First-principles data

- TiRuFeGe (space group F-43m): LDA calculated highest occupied to lowest unoccupied eigenvalue gap 0.020 eV